DFT results

Q: What does DFT-LDA give for a sheet of In2PbF4 (space group I4/mmm) (3 layers)?
A: The CBM depth below vacuum is 3.88 eV.

Task: estimate the HSE result for a N atom occupying an O lattice site (site 3 of 3) in a sheet of NpO5Se (with 10% nitrogen) (remark: doubtful).
Answer: CBM depth below vacuum 5.03 eV

Q: What does optB86b-vdW give for orthorhombic ClO4Tl(001) (11.2-Å-thick slab)?
A: The CBM depth below vacuum is 2.78 eV.

Task: estimate the HSE result for AlIn3N3P(11-20) (space group P3m1) (3.5-Å-thick slab).
Answer: CBM depth below vacuum 3.40 eV

Q: What does GGA-PBEsol give for B2Ba2O6Sr(100) (space group C2/m) (8.5-Å-thick slab)?
A: The CBM depth below vacuum is 1.01 eV.

Task: estimate the HSE result for K4Sb2Zn(11-20) (space group R-3m) (14.8-Å-thick slab).
Answer: CBM depth below vacuum 2.32 eV

Q: What does WC give for NbO4Sc(110) (space group C2/m) (3.7-Å-thick slab)?
A: The CBM depth below vacuum is 3.30 eV.

Q: What does MGGAC give for BeS3Zn2(010) (space group Imm2) (21.9-Å-thick slab)?
A: The CBM depth below vacuum is 2.82 eV.